cubic ScAl (Pm-3m), Ru in solid solution, rich limits set by the pure elements or spontaneous vacancies, ignoring other compounds by r2SCAN meta-GGA (remark: this method missed its lab check; may not be converged with the cell's size; this route is in doubt) → equilibrium activation energy Q for diffusion via Sc vacancies in the Sc-rich limit, measured from its lowest-energy site 4.77 eV, activation energy for Sc-vacancy-mediated diffusion at equilibrium under Al-rich conditions, referenced to the most stable site 1.82 eV